When NbV2 in P63/mmc is calculated with DFT-r2SCAN, the Re(ε) at 633 nm is 2.7 and the Im(ε) at 633 nm is 40.

When HfZrAu4 in P4/mmm is calculated with DFT-r2SCAN, the Re(ε) at 633 nm is 13 and the Im(ε) at 633 nm is 18.

When Zr2ZnSb3 in P-4m2 is calculated with DFT-r2SCAN, the Re(ε) at 633 nm is 6.0 and the Im(ε) at 633 nm is 14.

When BaPd2In in P63/mmc is calculated with DFT-r2SCAN, the Re(ε) at 633 nm is -3.2 and the Im(ε) at 633 nm is 7.6.

We ran DFT-r2SCAN on Pd2Bi in Cmcm and found that its Re(ε) at 633 nm is -4.0 and its Im(ε) at 633 nm is 25.

We ran DFT-r2SCAN on Mg3Pd7P2 in Cmmm and found that its Re(ε) at 633 nm is -9.2 and its Im(ε) at 633 nm is 19.

When La2PdSn6 in Amm2 is calculated with DFT-r2SCAN, the Re(ε) at 633 nm is -0.87 and the Im(ε) at 633 nm is 18.

When La4NiPd3 in Pmm2 is calculated with DFT-r2SCAN, the Re(ε) at 633 nm is -1.8 and the Im(ε) at 633 nm is 17.

We ran DFT-r2SCAN on LiZnGe in P-6m2 and found that its Re(ε) at 633 nm is 22 and its Im(ε) at 633 nm is 26.

We ran DFT-r2SCAN on CrAlB in Cmcm and found that its Re(ε) at 633 nm is 15 and its Im(ε) at 633 nm is 24.

When MgRuZn in Imma is calculated with DFT-r2SCAN, the Re(ε) at 633 nm is 0.38 and the Im(ε) at 633 nm is 24.

We ran DFT-r2SCAN on La6In5Al in Immm and found that its Re(ε) at 633 nm is -1.8 and its Im(ε) at 633 nm is 21.

We ran DFT-r2SCAN on CrMnIrAl in F-43m and found that its Re(ε) at 633 nm is 8.6 and its Im(ε) at 633 nm is 25.

We ran DFT-r2SCAN on IrAuSn4 in P4/mmm and found that its Re(ε) at 633 nm is -2.3 and its Im(ε) at 633 nm is 25.

We ran DFT-r2SCAN on IrPtGe6S2 in P-1 and found that its Re(ε) at 633 nm is 15 and its Im(ε) at 633 nm is 18.

We ran DFT-r2SCAN on Y5W2C7 in Cmmm and found that its Re(ε) at 633 nm is 8.0 and its Im(ε) at 633 nm is 12.